Relaxed structures from a DFT study of interstitial H in amorphous In-Al oxide (In:Al = 2:1)

They can include metastable forms and reference structures, such as a clean host or a free molecule. Learned potentials proposed many of the starting structures, and made any amorphous part.

A periodic cell (Al20HIn40O90, charge +1), relaxed in r2SCAN:
151
Lattice="12.4319 0 0 0 12.4319 0 0 0 12.4319" pbc="T T T"
O 6.788 0.215 0.072
O 7.591 7.157 0.12
Al 5.987 1.874 0.225
O 7.019 3.293 0.197
In 10.245 10.056 0.173
In 6.51 5.34 0.458
In 9.612 6.652 0.466
In 10.897 0.779 0.661
O 4.161 7.234 0.659
In 9.132 3.424 0.75
O 1.454 10.476 0.754
Al 2.693 11.725 0.943
O 11.408 2.779 1.048
In 4.599 9.255 0.991
Al 7.373 8.864 1.252
O 4.671 1.988 1.407
O 9.101 8.743 1.413
O 9.361 11.894 1.471
Al 7.612 12.062 1.536
In 2.599 2.687 1.636
O 4.215 11.16 1.587
O 8.374 5.189 1.743
O 2.371 0.59 2.04
O 5.149 5.115 1.959
In 0.395 6.403 1.987
O 10.798 6.659 2.193
Al 0.621 9.931 2.177
O 11.305 9.977 2.154
O 7.129 10.485 2.192
O 6.279 7.92 2.269
Al 4.318 6.665 2.393
O 6.967 0.851 2.641
O 11.67 0.512 2.653
O 0.96 8.301 2.654
In 4.88 0.325 2.76
O 2.603 6.231 2.838
O 9.428 3.004 2.895
O 0.365 4.707 3.114
O 3.876 8.393 3.136
Al 0.954 0.453 3.205
O 1.097 2.258 3.229
In 10.29 8.345 3.196
In 11.556 2.974 3.281
O 1.248 11.085 3.29
O 3.139 3.767 3.393
In 10.32 11.524 3.427
Al 8.601 4.794 3.483
In 5.201 3.785 3.683
Al 2.243 7.816 3.804
Al 6.62 7.427 3.899
Al 1.855 5.022 4.047
In 8.13 1.838 4.148
O 7.221 3.772 4.087
O 8.144 6.586 4.134
O 5.271 6.316 4.232
O 9.223 9.755 4.321
O 4.581 1.613 4.366
In 7.328 10.688 4.389
O 5.305 11.356 4.383
O 8.714 12.323 4.609
O 9.901 4.801 4.763
In 2.508 2.246 4.941
O 1.421 6.613 4.918
O 1.209 0.537 5.044
O 6.422 8.758 5.07
O 2.349 9.033 5.107
In 4.347 9.595 5.069
O 11.514 11.111 5.145
O 11.097 2.094 5.241
O 11.007 7.927 5.178
In 1.47 10.861 5.347
O 1.873 4.114 5.608
In 9.407 6.595 5.847
O 4.866 3.92 5.905
In 4.933 0.249 6.078
In 5.333 5.872 6.22
In 11.789 0.433 6.33
O 8.357 2.039 6.327
In 9.939 3.428 6.344
In 10.272 9.816 6.261
O 3.353 11.393 6.378
In 0.188 7.259 6.477
H 7.636 4.341 6.582
O 6.948 11.09 6.641
O 3.338 1.688 6.789
O 8.322 4.87 7.03
Al 2.279 4.898 7.097
O 3.436 6.282 7.07
O 8.811 8.385 7.092
O 4.566 8.941 7.13
O 0.682 11.249 7.236
In 8.215 0.196 7.252
In 6.741 8.894 7.321
Al 4.548 2.946 7.377
O 10.805 6.224 7.39
O 5.753 1.508 7.554
O 10.096 11.699 7.604
Al 3.235 7.92 7.713
O 1.577 8.429 7.662
O 0.855 5.584 7.753
O 11.533 8.963 7.769
In 2.24 0.194 7.938
O 0.412 1.396 7.904
O 6.274 6.654 7.851
O 10.995 3.656 8.104
O 3.183 3.912 8.258
Al 0.713 9.843 8.323
O 5.714 3.936 8.565
Al 11.807 5.186 8.568
In 10.203 7.729 8.828
Al 11.881 2.382 8.939
In 7.603 5.154 9.063
O 2.428 10.636 9.117
In 4.573 5.62 9.267
In 6.403 2.11 9.443
O 3.827 7.689 9.396
O 6.479 9.419 9.398
O 7.957 0.57 9.522
O 2.944 1.393 9.561
In 4.355 9.859 9.591
O 10.672 1.331 9.665
O 8.201 3.229 9.726
O 8.583 6.906 9.722
O 11.605 6.389 9.843
O 12.341 10.412 9.789
In 10.657 11.589 9.794
O 0.265 3.614 9.954
O 5.14 11.772 10.039
Al 9.098 1.825 10.283
In 2.41 3.347 10.256
Al 3.973 0.515 10.677
O 3.149 5.269 10.715
O 6.186 5.855 10.67
In 6.989 7.867 10.71
O 9.06 10.549 10.8
In 7.068 11.269 10.816
O 1.177 8.246 10.99
O 5.112 1.856 11.083
In 1.556 10.37 11.104
Al 12.224 7.243 11.235
In 2.94 7.261 11.395
O 3.586 9.412 11.526
O 2.801 12.211 11.722
O 10.823 8.127 11.809
O 11.422 11.669 11.869
O 9.316 1.702 11.995
In 12.215 4.063 12.042
O 10.215 4.826 12.011
O 6.514 9.507 12.206
O 1.741 3.16 12.273
O 0.482 6.046 12.381

A periodic cell (Al20HIn40O90, charge +1), relaxed in HSE06:
151
Lattice="12.4319 0 0 0 12.4319 0 0 0 12.4319" pbc="T T T"
O 6.79 0.161 0.065
O 7.603 7.143 0.134
Al 6.002 1.833 0.219
In 10.229 10.048 0.175
O 7.013 3.272 0.252
In 6.547 5.318 0.485
In 9.627 6.651 0.494
In 10.866 0.772 0.667
O 4.059 7.407 0.679
O 1.465 10.468 0.721
In 9.136 3.416 0.763
In 4.627 9.383 0.782
Al 2.664 11.749 0.929
O 11.387 2.769 1.046
O 4.635 1.903 1.34
Al 7.358 8.823 1.293
O 9.091 8.745 1.43
O 9.346 11.868 1.477
Al 7.601 12.02 1.542
In 2.61 2.681 1.622
O 4.159 11.155 1.624
O 8.388 5.179 1.759
O 5.12 5.215 1.92
O 2.282 0.617 1.978
In 0.426 6.435 1.992
O 11.316 9.98 2.145
O 10.83 6.698 2.194
Al 0.634 9.941 2.159
O 7.102 10.456 2.219
O 6.26 7.865 2.297
Al 4.316 6.782 2.359
O 6.951 0.841 2.607
O 11.637 0.525 2.653
O 0.994 8.327 2.67
In 4.896 0.317 2.76
O 2.606 6.259 2.831
O 9.428 2.998 2.908
O 0.36 4.729 3.106
Al 0.922 0.473 3.187
O 1.085 2.28 3.227
In 10.316 8.365 3.197
In 11.552 2.989 3.285
O 3.919 8.338 3.323
O 1.236 11.11 3.27
O 3.145 3.78 3.358
In 10.316 11.522 3.426
Al 8.588 4.776 3.498
In 5.18 3.959 3.706
Al 6.613 7.387 3.931
Al 2.253 7.829 3.852
O 7.194 3.742 4.048
Al 1.858 5.043 4.024
In 8.106 1.826 4.12
O 8.154 6.57 4.149
O 4.487 1.59 4.332
O 5.347 6.202 4.298
O 9.236 9.748 4.327
In 7.335 10.65 4.423
O 5.333 11.364 4.444
O 8.688 12.319 4.558
O 9.879 4.775 4.783
In 2.476 2.27 4.917
O 1.413 6.622 4.921
O 1.194 0.551 5.024
O 6.404 8.715 5.111
In 4.347 9.596 5.115
O 11.492 11.125 5.146
O 11.02 7.927 5.18
O 2.329 9.066 5.151
O 11.114 2.105 5.257
In 1.47 10.893 5.325
O 1.894 4.14 5.584
In 9.438 6.583 5.83
O 4.856 3.913 5.923
In 4.835 0.331 6.031
In 11.795 0.436 6.327
O 8.361 1.996 6.312
In 5.354 5.843 6.289
In 10.281 9.807 6.262
In 9.929 3.402 6.353
O 3.34 11.424 6.383
In 0.199 7.266 6.481
H 7.638 4.308 6.625
O 7.131 10.96 6.659
O 3.269 1.73 6.79
O 3.435 6.307 7.009
O 8.322 4.841 7.057
Al 2.291 4.921 7.074
O 8.847 8.338 7.085
In 8.267 0.153 7.227
O 4.558 8.987 7.218
O 0.684 11.255 7.211
In 6.791 8.862 7.335
Al 4.504 2.957 7.389
O 10.83 6.216 7.375
O 5.689 1.509 7.535
O 10.138 11.705 7.613
O 0.866 5.584 7.745
Al 3.224 7.903 7.72
O 1.569 8.422 7.691
O 11.53 8.97 7.777
O 0.392 1.381 7.927
O 6.288 6.657 7.883
In 2.22 0.208 7.951
O 11 3.657 8.1
O 3.178 3.957 8.273
Al 0.71 9.861 8.307
O 5.705 3.938 8.569
Al 11.822 5.183 8.561
In 10.212 7.701 8.801
Al 11.87 2.384 8.95
In 7.612 5.149 9.08
O 2.435 10.665 9.081
In 4.586 5.594 9.322
In 6.411 2.096 9.392
O 3.819 7.623 9.385
O 6.498 9.384 9.41
In 4.376 9.871 9.447
O 7.96 0.571 9.489
O 2.959 1.412 9.571
O 10.666 1.337 9.684
O 8.185 3.221 9.731
O 8.596 6.897 9.713
O 11.613 6.394 9.834
O 12.372 10.449 9.782
In 10.673 11.595 9.806
O 0.256 3.613 9.965
O 5.162 11.755 10
Al 9.086 1.82 10.287
In 2.389 3.356 10.271
Al 4.005 0.506 10.656
O 6.209 5.846 10.692
In 7.022 7.846 10.718
O 3.17 5.255 10.768
O 9.063 10.563 10.79
In 7.085 11.271 10.781
O 1.17 8.245 11.021
O 5.173 1.821 11.052
In 1.598 10.362 11.069
Al 12.211 7.242 11.243
In 2.932 7.269 11.362
O 3.61 9.432 11.38
O 2.845 12.187 11.703
O 10.81 8.122 11.818
O 11.383 11.668 11.88
O 9.296 1.704 11.999
O 10.208 4.827 12.04
In 12.203 4.064 12.062
O 6.542 9.491 12.219
O 1.729 3.175 12.28
O 0.45 6.045 12.394

A periodic cell (Al20HIn40O90, charge +1), relaxed in r2SCAN:
151
Lattice="12.4319 0 0 0 12.4319 0 0 0 12.4319" pbc="T T T"
O 6.751 0.161 0.048
O 7.547 7.183 0.121
Al 5.976 1.834 0.23
O 7.001 3.264 0.245
In 10.217 10.058 0.183
In 6.548 5.323 0.407
In 9.598 6.675 0.429
O 4.035 7.566 0.636
In 4.63 9.552 0.617
In 10.879 0.793 0.668
In 9.132 3.424 0.749
O 1.437 10.473 0.717
Al 2.592 11.794 0.923
O 11.378 2.817 1.051
Al 7.308 8.767 1.288
O 4.637 1.955 1.394
O 9.054 8.721 1.42
O 9.332 11.844 1.447
Al 7.581 11.993 1.502
In 2.563 2.707 1.596
O 4.098 11.216 1.612
O 8.361 5.197 1.726
O 5.097 5.324 1.85
O 2.193 0.669 1.954
In 0.433 6.428 1.982
O 10.819 6.647 2.137
O 11.289 9.935 2.148
Al 0.613 9.925 2.16
O 7.058 10.43 2.173
Al 4.306 6.898 2.254
O 6.226 7.809 2.345
O 6.968 0.815 2.593
O 11.571 0.558 2.676
O 1.016 8.319 2.677
In 4.896 0.32 2.787
O 2.617 6.252 2.78
O 9.404 3.015 2.883
Al 0.858 0.511 3.186
O 0.374 4.765 3.179
In 10.222 8.277 3.195
O 1.194 11.145 3.235
O 1.044 2.324 3.264
O 3.192 3.752 3.326
In 11.505 3.07 3.377
In 10.284 11.483 3.407
In 5.217 4.054 3.525
Al 8.599 4.804 3.469
O 3.96 8.223 3.47
Al 2.255 7.797 3.876
O 7.186 3.748 4.025
Al 1.928 5.033 4.026
Al 6.598 7.341 3.994
In 8.129 1.802 4.094
O 8.236 6.641 4.09
O 9.202 9.735 4.314
O 4.538 1.518 4.416
In 7.288 10.623 4.381
O 5.29 11.293 4.365
O 5.555 6.018 4.555
O 8.669 12.289 4.617
O 9.888 4.763 4.756
In 2.526 2.207 4.901
O 1.128 0.573 5.023
O 1.517 6.577 4.98
O 6.425 8.711 5.138
O 2.241 9.067 5.128
O 11.48 11.132 5.122
O 11.021 7.907 5.157
In 4.294 9.576 5.151
O 10.897 2.118 5.302
In 1.416 10.906 5.295
O 2.11 4.126 5.574
H 5.873 3 5.878
In 9.432 6.573 5.875
O 5.102 3.587 5.993
In 4.928 0.168 6.102
In 10.298 9.797 6.234
In 11.725 0.467 6.311
O 8.112 2.024 6.297
O 3.321 11.35 6.333
In 9.66 3.465 6.407
In 6.091 5.418 6.451
In 0.225 7.278 6.476
O 6.859 11.112 6.647
O 3.242 1.62 6.781
O 8.191 5.039 6.987
Al 2.356 4.949 7.076
O 8.853 8.416 7.126
In 8.21 0.156 7.195
O 3.651 6.176 7.154
O 4.558 9.003 7.232
O 0.64 11.261 7.199
In 6.761 8.853 7.328
O 10.85 6.255 7.397
Al 4.369 2.782 7.568
O 10.082 11.705 7.592
O 5.598 1.419 7.686
O 0.878 5.558 7.695
Al 3.308 7.814 7.714
O 1.656 8.389 7.707
O 11.603 8.954 7.709
In 2.162 0.203 7.938
O 0.361 1.416 7.889
O 6.332 6.722 8.036
O 10.911 3.687 8.079
O 3.101 3.865 8.264
Al 0.754 9.846 8.279
O 5.673 3.933 8.525
Al 11.834 5.181 8.549
In 10.265 7.764 8.826
Al 11.829 2.421 8.899
In 7.766 5.214 9.104
O 2.383 10.721 9.057
In 4.63 5.649 9.244
In 6.433 2.151 9.441
O 3.885 7.696 9.411
O 6.512 9.459 9.386
In 4.347 9.927 9.362
O 7.964 0.591 9.501
O 2.978 1.454 9.523
O 10.676 1.346 9.675
O 8.233 3.248 9.715
O 12.326 10.399 9.742
O 11.655 6.404 9.827
O 8.691 6.958 9.827
In 10.665 11.602 9.791
O 0.22 3.671 9.901
O 5.13 11.782 10.009
Al 9.103 1.823 10.286
In 2.37 3.404 10.252
Al 3.977 0.541 10.645
O 3.198 5.302 10.71
O 6.258 5.815 10.677
In 6.996 7.872 10.666
In 7.082 11.288 10.728
O 9.069 10.57 10.786
O 1.159 8.286 11.004
O 5.136 1.86 11.073
In 1.532 10.419 11.059
Al 12.221 7.263 11.236
In 2.93 7.319 11.308
O 3.555 9.534 11.298
O 2.787 12.258 11.698
O 10.813 8.147 11.793
O 11.421 11.681 11.872
O 9.286 1.691 12.001
In 12.158 4.091 12.017
O 10.15 4.835 11.957
O 1.692 3.2 12.243
O 6.554 9.513 12.181
O 0.456 6.052 12.374

A periodic cell (Al20HIn40O90, charge +1), relaxed in HSE06:
151
Lattice="12.4319 0 0 0 12.4319 0 0 0 12.4319" pbc="T T T"
O 6.766 0.139 0.052
O 7.569 7.173 0.132
Al 5.988 1.816 0.234
In 10.213 10.059 0.182
O 6.991 3.265 0.281
In 6.564 5.322 0.414
In 9.612 6.677 0.466
O 4.019 7.601 0.636
In 4.628 9.577 0.592
In 10.858 0.794 0.671
O 1.435 10.475 0.696
In 9.131 3.429 0.766
Al 2.584 11.8 0.9
O 11.373 2.806 1.049
Al 7.31 8.775 1.309
O 4.613 1.895 1.356
O 9.057 8.738 1.43
O 9.332 11.844 1.455
Al 7.586 11.988 1.518
In 2.573 2.693 1.584
O 4.075 11.214 1.62
O 8.363 5.191 1.747
O 5.106 5.358 1.843
O 2.113 0.68 1.88
In 0.43 6.439 1.992
Al 0.624 9.936 2.15
O 11.299 9.95 2.149
O 10.826 6.683 2.164
Al 4.303 6.924 2.242
O 7.058 10.435 2.199
O 6.233 7.811 2.357
O 6.954 0.833 2.574
O 11.56 0.568 2.676
O 1.027 8.329 2.666
In 4.909 0.303 2.78
O 2.617 6.265 2.773
O 9.407 3.015 2.899
Al 0.847 0.517 3.169
O 0.371 4.767 3.17
In 10.253 8.318 3.199
O 1.195 11.155 3.228
O 1.053 2.328 3.264
O 3.2 3.762 3.3
In 11.514 3.059 3.374
In 10.291 11.494 3.412
In 5.203 4.122 3.528
Al 8.58 4.798 3.489
O 3.977 8.211 3.489
Al 2.263 7.808 3.872
O 7.159 3.735 4.02
Al 1.925 5.046 4.01
Al 6.58 7.338 4.009
In 8.12 1.802 4.081
O 8.201 6.611 4.128
O 9.22 9.74 4.325
O 4.459 1.484 4.389
In 7.306 10.613 4.41
O 5.317 11.306 4.403
O 5.552 6.011 4.59
O 8.662 12.295 4.557
O 9.864 4.757 4.774
In 2.497 2.224 4.897
O 1.124 0.574 5.009
O 1.505 6.594 4.965
O 6.42 8.708 5.145
O 2.261 9.091 5.108
O 11.469 11.143 5.132
O 11.022 7.909 5.165
In 4.309 9.579 5.163
O 10.944 2.137 5.315
In 1.431 10.919 5.285
O 2.119 4.146 5.556
H 5.816 2.964 5.866
In 9.438 6.57 5.866
O 5.077 3.578 5.995
In 4.861 0.207 6.073
In 10.303 9.797 6.242
In 11.741 0.469 6.308
O 8.162 1.987 6.286
O 3.322 11.345 6.333
In 9.68 3.45 6.407
In 6.146 5.361 6.444
In 0.225 7.277 6.471
O 6.976 11.033 6.656
O 3.206 1.62 6.779
O 8.205 5.01 7.012
Al 2.345 4.954 7.072
O 8.863 8.393 7.115
In 8.229 0.136 7.207
O 3.622 6.181 7.182
O 4.565 9.001 7.238
O 0.657 11.263 7.184
In 6.779 8.844 7.333
O 10.85 6.253 7.388
Al 4.331 2.777 7.583
O 10.1 11.71 7.602
O 5.579 1.412 7.652
O 0.86 5.558 7.677
Al 3.3 7.823 7.715
O 1.646 8.398 7.689
O 11.594 8.96 7.723
O 0.344 1.392 7.918
In 2.154 0.204 7.96
O 6.327 6.681 8.013
O 10.916 3.685 8.084
O 3.054 3.853 8.257
Al 0.753 9.856 8.271
O 5.622 3.908 8.532
Al 11.828 5.184 8.543
In 10.263 7.746 8.802
Al 11.822 2.419 8.913
O 2.4 10.72 9.047
In 7.767 5.221 9.115
In 4.64 5.667 9.223
In 6.426 2.145 9.407
O 3.881 7.706 9.407
O 6.516 9.426 9.398
In 4.36 9.92 9.352
O 7.956 0.602 9.489
O 3.012 1.466 9.523
O 10.66 1.353 9.687
O 8.207 3.253 9.719
O 12.352 10.435 9.739
O 11.65 6.408 9.822
O 8.687 6.967 9.803
In 10.675 11.611 9.799
O 0.216 3.659 9.921
O 5.151 11.762 10.004
Al 9.086 1.833 10.29
In 2.367 3.418 10.251
Al 4.005 0.533 10.637
O 3.212 5.313 10.685
O 6.267 5.827 10.675
In 7.019 7.869 10.688
In 7.093 11.29 10.732
O 9.07 10.587 10.783
O 1.165 8.265 11.014
In 1.557 10.393 11.044
O 5.182 1.832 11.061
Al 12.214 7.255 11.244
In 2.943 7.317 11.298
O 3.565 9.529 11.28
O 2.813 12.235 11.674
O 10.816 8.143 11.818
O 11.386 11.688 11.879
O 9.278 1.714 12.004
In 12.159 4.086 12.033
O 10.156 4.842 12.001
O 1.709 3.232 12.245
O 6.555 9.504 12.201
O 0.428 6.047 12.393

A periodic cell (Al20HIn40O90, charge -1), relaxed in r2SCAN:
151
Lattice="12.4319 0 0 0 12.4319 0 0 0 12.4319" pbc="T T T"
O 6.806 0.194 0.074
O 7.603 7.133 0.096
Al 5.992 1.843 0.224
O 7.038 3.25 0.177
In 10.284 10.059 0.185
In 6.515 5.303 0.395
In 9.625 6.644 0.424
O 4.235 7.213 0.627
In 10.908 0.801 0.689
In 9.149 3.414 0.737
O 1.448 10.48 0.773
In 4.6 9.25 1.032
Al 2.676 11.739 0.985
O 11.425 2.803 1.077
Al 7.389 8.865 1.233
O 4.665 1.914 1.392
O 9.112 8.732 1.389
O 9.373 11.871 1.453
Al 7.627 12.043 1.541
O 4.185 11.159 1.646
In 2.63 2.696 1.659
O 8.383 5.172 1.716
O 5.089 5.015 1.824
O 2.311 0.625 2.045
In 0.428 6.409 1.989
O 10.826 6.647 2.139
Al 0.623 9.923 2.201
O 11.307 9.925 2.174
O 7.138 10.474 2.203
O 6.335 7.907 2.252
Al 4.38 6.613 2.356
O 6.979 0.83 2.64
O 1.03 8.293 2.631
O 11.623 0.525 2.68
In 4.915 0.294 2.798
O 2.655 6.212 2.848
O 9.434 2.953 2.857
O 3.94 8.356 3.071
Al 0.902 0.503 3.209
O 0.377 4.773 3.195
In 10.225 8.26 3.212
O 1.049 2.31 3.252
O 1.189 11.135 3.283
In 11.514 3.079 3.397
O 3.159 3.756 3.423
In 10.326 11.48 3.421
Al 8.631 4.778 3.455
In 5.239 3.848 3.704
Al 2.326 7.832 3.788
Al 6.712 7.396 3.863
O 7.258 3.736 4.024
O 5.47 6.14 4.042
O 8.296 6.642 4.049
Al 1.894 5.049 4.089
In 8.153 1.812 4.153
O 9.24 9.733 4.319
O 4.599 1.597 4.377
In 7.332 10.645 4.416
O 5.299 11.289 4.441
O 8.715 12.286 4.575
O 9.967 4.743 4.686
In 2.509 2.264 4.943
O 1.171 0.583 5.05
O 1.542 6.65 4.963
O 2.327 9.142 4.993
O 6.487 8.694 5.087
O 11.039 7.906 5.168
In 4.367 9.494 5.203
O 11.511 11.136 5.163
O 10.997 2.138 5.323
In 1.46 10.922 5.343
O 1.887 4.135 5.645
H 4.194 7.56 5.597
O 4.803 4.012 5.908
In 9.435 6.538 5.878
In 4.921 0.24 6.086
In 5.215 6.029 6.13
In 11.75 0.468 6.347
O 8.293 1.952 6.334
In 10.32 9.79 6.256
In 9.738 3.474 6.415
O 3.326 11.415 6.405
In 0.257 7.277 6.488
O 6.989 11.037 6.662
O 3.346 1.693 6.767
O 8.443 5.03 6.991
O 8.874 8.422 7.119
Al 2.291 4.835 7.185
In 8.223 0.145 7.297
O 0.683 11.27 7.253
Al 4.566 2.966 7.352
O 3.457 6.186 7.389
O 10.92 6.296 7.374
In 6.794 8.87 7.37
O 4.591 9.131 7.403
O 5.727 1.5 7.568
O 10.12 11.686 7.628
O 1.67 8.454 7.655
O 0.881 5.563 7.798
O 6.261 6.715 7.794
Al 3.32 7.914 7.799
O 11.611 8.966 7.762
In 2.238 0.213 7.944
O 0.416 1.418 7.9
O 10.993 3.68 8.111
O 3.162 3.786 8.298
Al 0.771 9.859 8.335
O 5.713 3.936 8.543
Al 11.797 5.211 8.545
In 10.234 7.747 8.82
Al 11.879 2.402 8.931
In 7.631 5.181 8.87
O 2.425 10.655 9.149
In 4.589 5.595 9.269
In 6.411 2.138 9.436
O 6.569 9.448 9.447
O 7.953 0.561 9.531
O 3.904 7.704 9.492
O 2.924 1.345 9.597
O 10.671 1.329 9.634
In 4.391 9.875 9.579
O 8.217 3.231 9.676
O 8.61 6.918 9.702
O 12.359 10.382 9.812
In 10.7 11.595 9.812
O 11.615 6.379 9.858
O 0.285 3.557 9.998
O 5.161 11.77 10.059
Al 9.102 1.83 10.261
In 2.426 3.313 10.286
O 6.23 5.822 10.623
Al 3.985 0.497 10.697
O 3.163 5.247 10.721
In 6.998 7.832 10.69
O 9.108 10.569 10.824
In 7.096 11.242 10.822
O 1.214 8.227 10.999
O 5.119 1.85 11.079
In 1.593 10.358 11.127
Al 12.254 7.232 11.238
In 2.984 7.253 11.406
O 3.604 9.439 11.557
O 10.862 8.132 11.808
O 2.825 12.213 11.766
O 11.46 11.696 11.892
O 9.349 1.703 11.972
In 12.228 4.05 12.05
O 10.229 4.815 11.991
O 6.52 9.504 12.216
O 1.767 3.166 12.305
O 0.502 6.032 12.387

A periodic cell (Al20HIn40O90, charge -1), relaxed in HSE06:
151
Lattice="12.4319 0 0 0 12.4319 0 0 0 12.4319" pbc="T T T"
O 6.809 0.164 0.081
O 7.625 7.107 0.095
Al 6.003 1.822 0.22
O 7.035 3.242 0.208
In 10.268 10.05 0.188
In 6.542 5.29 0.407
In 9.637 6.637 0.454
O 4.203 7.25 0.624
In 10.88 0.791 0.694
In 9.154 3.408 0.748
O 1.443 10.492 0.758
In 4.589 9.274 1.002
Al 2.665 11.754 0.972
O 11.414 2.785 1.071
Al 7.38 8.855 1.257
O 4.647 1.874 1.355
O 9.104 8.735 1.401
O 9.361 11.853 1.461
In 2.632 2.686 1.65
Al 7.62 12.021 1.557
O 8.395 5.156 1.732
O 4.156 11.163 1.666
O 5.108 5.056 1.824
O 2.252 0.639 2.005
In 0.432 6.431 1.997
O 10.837 6.676 2.156
Al 0.628 9.937 2.193
O 11.311 9.925 2.173
O 7.12 10.46 2.231
Al 4.399 6.654 2.342
O 6.339 7.862 2.253
O 6.964 0.828 2.628
O 1.05 8.309 2.62
O 11.608 0.517 2.672
In 4.925 0.289 2.789
O 9.438 2.943 2.869
O 2.676 6.237 2.857
O 3.964 8.377 3.067
Al 0.88 0.509 3.2
O 0.381 4.79 3.191
In 10.246 8.283 3.218
O 1.03 2.318 3.254
O 1.18 11.145 3.284
In 11.51 3.094 3.413
O 3.152 3.765 3.395
In 10.332 11.476 3.425
Al 8.617 4.757 3.47
In 5.221 3.902 3.707
Al 2.347 7.857 3.783
Al 6.716 7.377 3.869
O 7.235 3.707 4.007
In 8.146 1.803 4.141
Al 1.899 5.082 4.076
O 5.465 6.14 4.066
O 8.281 6.605 4.077
O 4.524 1.588 4.339
O 9.254 9.731 4.325
In 7.351 10.635 4.445
O 5.325 11.312 4.497
O 8.707 12.286 4.521
O 9.955 4.716 4.696
In 2.468 2.294 4.925
O 1.166 0.589 5.039
O 1.533 6.687 4.95
O 2.375 9.185 4.972
O 6.49 8.683 5.078
O 11.037 7.899 5.173
In 4.407 9.484 5.188
O 11.493 11.141 5.175
O 11.025 2.146 5.343
In 1.488 10.944 5.341
O 1.903 4.174 5.63
H 4.161 7.556 5.604
O 4.796 4.03 5.905
In 9.445 6.515 5.875
In 4.838 0.314 6.05
In 5.201 6.043 6.138
In 11.761 0.462 6.348
O 8.32 1.908 6.325
In 10.326 9.777 6.262
In 9.742 3.45 6.425
O 3.31 11.464 6.446
In 0.26 7.278 6.486
O 7.147 10.939 6.675
O 3.298 1.742 6.753
O 8.478 5.012 7.014
O 8.896 8.386 7.109
Al 2.293 4.848 7.182
O 0.694 11.267 7.238
In 8.261 0.115 7.306
Al 4.538 2.99 7.348
O 3.459 6.192 7.4
O 10.937 6.287 7.361
In 6.825 8.855 7.385
O 4.609 9.138 7.391
O 5.684 1.516 7.541
O 1.671 8.461 7.634
O 10.151 11.687 7.647
O 0.882 5.566 7.793
O 6.272 6.714 7.773
Al 3.325 7.928 7.778
O 11.61 8.96 7.775
O 0.398 1.396 7.925
In 2.228 0.227 7.959
O 11.006 3.675 8.115
O 3.148 3.8 8.304
Al 0.775 9.867 8.329
O 5.698 3.945 8.54
Al 11.802 5.209 8.539
In 10.235 7.718 8.795
Al 11.869 2.394 8.947
In 7.624 5.18 8.864
O 2.432 10.647 9.147
In 4.589 5.604 9.273
In 6.406 2.135 9.395
O 7.942 0.564 9.509
O 3.898 7.712 9.475
O 6.567 9.418 9.466
O 10.656 1.329 9.649
O 2.941 1.355 9.601
In 4.396 9.871 9.561
O 8.195 3.225 9.675
O 8.603 6.917 9.677
O 12.38 10.409 9.81
In 10.707 11.595 9.825
O 11.614 6.379 9.852
O 0.281 3.538 10.019
O 5.172 11.75 10.056
Al 9.082 1.827 10.264
In 2.415 3.324 10.289
O 6.228 5.829 10.62
Al 4.005 0.49 10.689
O 3.164 5.255 10.711
In 7.018 7.816 10.703
O 9.101 10.581 10.826
In 7.095 11.231 10.828
O 1.208 8.211 11.024
O 5.162 1.825 11.058
In 1.61 10.34 11.118
Al 12.242 7.221 11.248
In 2.989 7.259 11.387
O 3.606 9.441 11.534
O 10.855 8.122 11.827
O 2.845 12.202 11.752
O 11.421 11.69 11.902
O 9.333 1.708 11.975
O 10.232 4.814 12.024
In 12.224 4.041 12.067
O 6.514 9.485 12.239
O 1.776 3.19 12.31
O 0.469 6.023 12.407
